First-principles data

crystal & symmetry & case & theory & remark & result & experimental value \\
\hline
Zn8SnSi7Sb4As12 & P1 & - & r2SCANh & - & heat of formation -0.21 eV per atom & - \\
catamarcaite Cu$_6$GeWS$_8$ & - & - & r2SCAN meta-GGA & - & ρ 4.91 g/cc; signed distance to the hull of all other phases (positive above) -17 meV/atom; energy of cohesion 4.16 eV per atom & density 4.892 g/cm³ (catamarcaite, hexagonal, calculated from X-ray cell) \\
Ba$_3$SiO & Pnma, orthorhombic & - & HSE06 hybrid DFT & - & calculated E$_g$^dir 0.67 eV & - \\
Tl24Hg7BeBr40 & I-4m2 & (100) surface & r2SCAN meta-GGA & perhaps lowered by a distortion & surface formation energy 0.13 J/m2 & - \\